Crystal  System  Method  Remark  Result
CO$_2$ on clean Si(100)-p(2×2) with buckled dimers  associative (non-dissociative) adsorption at 0.85 nm⁻²  r²SCAN+rVV10  -  adsorbate net charge from Bader analysis -1.43 e; vacuum level shift upon adsorption 0.62 eV
amorphous SiO2 with 4.1 OH per nm²  reaction [C4H9O3P]H* + Ru(EtCp)2 → [C4H9O3P]Ru(EtCp)* + EtCpH (Ru(EtCp)2 = bis(ethylcyclopentadienyl)ruthenium) at a full inhibitor layer of butylphosphonic acid (bound by BuPO3H2 + OH* → PC4H10O3* + H2O; 3.4 per nm²), 1.45 nm² cell  r²SCAN+rVV10  not checked against measurements; one patch of a glass that a learned potential made; the slab has a lower form  final-state energy with products adsorbed, relative to reactants at infinite separation 0.85 eV
a-InGaZnO$_4$  24 In atoms, pristine, quenched model 4  r2SCAN  not checked against measurements; a learned potential made the glass  atom-to-atom spread (1σ) of the initial-state In 1s shift 0.27 eV; min. In 1s ΔE$_B$ (initial state, vs. mean) -0.41 eV; largest upward shift of the In 1s core-level binding energy from its site-averaged value (initial-state model) 0.73 eV
one Fe atom on a substrate-free 1T-PtSe$_2$ single layer with an isolated Se vacancy in the upper atomic plane of Se  saddle-point geometry for through-sheet diffusion  r²SCAN+rVV10  an electronic state is unsure  vertical displacement from the sheet midplane, upward positive 0.93 Å; electrons lost by Fe according to Bader charge analysis 0.96 e; Hirshfeld magnetic moment of Fe 3.55 μB; net spin moment 4 μB; shortest iron–platinum distance 2.40 Å; shortest iron–selenium distance 2.42 Å